* ordered Mo₃Ge₀.₇₅Si₀.₂₅ (space group Pmmm, #47): r²SCAN main component V_zz of the EFG tensor at Si -0.24 ×10²¹ V/m², electric field gradient asymmetry η at the silicon nucleus 0.25
* C₈H₈N₈S₂Zn (space group P1̄, #2): r²SCAN+rVV10 effective mass of holes in a direction inclined at 11° to [101] 13 m_e, effective mass of holes in a direction inclined at 15° to [111̄] 17 m_e, effective mass of holes in a direction inclined at 23° to [11̄1̄] 48 m_e